## Al5P2AsSb2 [#160]
PET-MAD-S 1.6 (machine-learned potential) results
wavenumber of the lowest-lying optical phonon at the Brillouin zone centre (negative if imaginary): 42.92 cm⁻¹
average κL at 300 K: 26.09 W/mK
basal-plane (⊥ c) lattice thermal conductivity at T = 300 K: 32.10 W/mK
isotropic average of the lattice thermal conductivity tensor at 300 K in the absence of isotopic disorder: 26.37 W/mK

## Zn2CdS2Se [#160]
DFT-HSE06 results
heat of formation: -0.81 eV atom⁻¹

## Be3HgS3Se [R3m]
DFT-PBEsol results
remark: without LO-TO splitting
highest-frequency Γ mode without LO–TO splitting: 618 cm⁻¹

## AlIn2P2N [#156]
WC results
calculated energy band gap: 0.00 eV

## Cd4ZnSeTe4 [#44]
PET-OMat-S (machine-learned potential) results
heat of formation: -0.48 eV atom⁻¹

## AlInTiSc [#139]
DFT-r2SCAN results
electronic DOS in a window of about ±0.2 eV centered on the Fermi energy: 0.416 states/eV per atom
near-EF spin polarization: 31.39 %
highest spin moment of any atom: 1.269 μB

## ZrS2 [R-3m]
evGW0@r2SCAN results
calculated energy band gap: 1.83 eV
measured: ZrS2 (phase not stated): band gap 1.68 eV (single crystal, 298 K, indirect, E perpendicular to c, optical transmission)

## Hf3WC4 [Pm-3m]
DFT-HSE06 results
electronic DOS in a window of about ±0.2 eV centered on the Fermi energy: 0.212 states/eV per atom

## AgCa5 [#123]
PET-OMAD-S (machine-learned potential) results
cell volume per atom: 34.9 Å3/atom

## In2Al4P3Sb3 [P3m1], -3% biaxial strain in the (11-20) plane, other dimensions held
MACE-MPA-0 (machine-learned potential) results
wavenumber of the lowest-lying optical phonon at the Brillouin zone centre (negative if imaginary): 19.89 cm⁻¹

## Cd5MgS6 [#8], -3.6% biaxial strain in the (010) plane, other dimensions held
DFT-PBEsol results
remark: without LO-TO splitting
highest-frequency Γ mode without LO–TO splitting: 383 cm⁻¹

## Ga3PAs2 [#44]
DFT-r2SCAN results
static dielectric constant: 12.7